Calculated properties

cubic Al4GdY in F-43m, #216; r²SCAN (remark: without LO-TO splitting); ω_max(Γ): 387 cm^-1